A film with its surfaces parallel to the (101) planes of intermetallic TaAu (approximately 8 Å thick, {221} in cubic notation) was studied in PBEsol, where its work function equals 4.41 eV.

An Al atom occupying a Ge lattice site (site 3 of 7) in Sn3Ge7Si2 (No. 8) (sublattice concentration 1/21) was studied in optB88-vdW (remark: doubtful: it includes the strain energy of another functional's geometry), where its ΔE_sub equals -0.09 eV.

Within HSE06, a Cd atom occupying a Zr lattice site in rock salt ZrC (doped with 6.25% cadmium) is found to have a N(E) within ~0.4 eV of E_F of 0.187 states/eV per atom.

A neutral Zn-on-Mg antisite (site 2 of 2) in Mg2Zn4S5Se (Cm) (36-atom cell, from the pure elements) was studied in MACE-MPA-0+D3(BJ) (machine-learned potential), where its formation enthalpy equals 1.30 eV.

Within r²SCAN+rVV10, La3Fe5O12 (Ia-3d) is found to have a maximum local spin moment of 4.146 μ_B.

Y8FeSb3TeSe3 (C2/m) was studied in r2SCAN, where its formation energy from the elements equals -1.35 eV per atom.

Within PBEsol, V substituting for Ti (site 2 of 2) in D024 TiPd3 (P63/mmc) (1 in 12) is found to have a ΔE_sub of 1.89 eV.

The (100) face of intermetallic CaAuZn3 (No. 107) (8.1 Å thick) was studied in HSE06, where its calculated bandgap energy equals 0.00 eV.

The (010) surface of Cu2HfS3 (P21/m) (3.6 Å film) was studied in PBEsol, where its calculated direct gap E_g,dir equals 1.110 eV.

Within PET-OMat-S (machine-learned potential), Zn3Mg2SSe4 (No. 8) is found to have a B_0 of 53 GPa.

The (100) face of Mn2YPN (No. 63) (5.4 Å thick) was studied in r²SCAN+rVV10, where its N(E) within ~0.2 eV of E_F equals 0.524 states/eV per atom, its spin polarization ratio near the Fermi energy equals -3.43 % and its maximum local spin moment equals 3.099 μ_B.

intermetallic V5W4Cr (No. 123) was studied in PET-OMat-S (machine-learned potential), where its B_0 equals 230 GPa.

Within r2SCAN, a neutral N-site vacancy in InHf4GeN2 (No. 187) (32-site supercell) is found to have an average nearest-neighbor outward relaxation at the defect site of 0.016 Å and a largest host-atom relaxation distance of 0.047 Å.

Within HSE06, a Li atom occupying a Pt lattice site in tetragonal Pt2Si (sublattice concentration 1/32) is found to have a ΔE_sub of 1.01 eV.

Within SCAN+rVV10, a film with its surfaces parallel to the (001) planes of strontium germanide SrGe (thickness of about 10 Å, with substitution of the outermost Sr by Y) is found to have a work function of 3.28 eV.

A neutral H interstitial in PdAu (C2/m) (36-atom cell, Au-rich) was studied in r²SCAN+SOC (remark: doubtful: it includes the strain energy of another functional's geometry), where its formation enthalpy equals -0.08 eV.